DFT results

PET-OMAD-S+D3(BJ) (machine-learned potential) run on SiSeS [#24] (remark: doubtful: it relaxed to a cell whose proportions differ from the given one's by over 8%) finished: excess enthalpy over a mechanical mixture of I-42d SiS2 and I-42d SiSe2 = 7.227 meV per atom